Simulation summary

Crystal & Space group & Case & Functional & Result \\
\hline
Si$_{3}$P$_{2}$ & C2/m, #12 & - & HSE06 & calculated band gap 1.57 eV \\
Hf2NbTe2 & I4/mmm & - & r²SCAN & share of sunlight that a flat surface absorbs 56 %; plasmonic quality −ε1/ε2 at 633 nm 0.00; reflectance at 633 nm 39 %; transmittance of daylight through a film 10 nm thick 34 % \\
NbTaTe$_{2}$I$_{2}$ & Cm, #8 & gap: HSE06, wavelength: 1064, thickness: 500 & r²SCAN+rVV10 with independent particles and HSE06's gap, at long wavelengths & long-wave refractive index by independent particles 3.51; long-wave birefringence by independent particles 0.158 \\
Ca4ICl3F4 & P4mm & - & vdW-DF3-opt2 & volume 19.5 Å³ per atom \\